## decomposition of adsorbed AlCp(CH<sub>3</sub>CH(CH<sub>2</sub>)CH<sub>3</sub>)2 to adsorbed AlCp(CH<sub>3</sub>CH(CH<sub>2</sub>)CH<sub>3</sub>) and adsorbed CH<sub>3</sub>CH(CH<sub>2</sub>)CH<sub>3</sub> on the Al/Ir-terminated (110) surface of IrAl
rev-vdW-DF2 results
remark: this method puts whole depositions too far uphill
reaction energy (each species adsorbed separately): -0.40 eV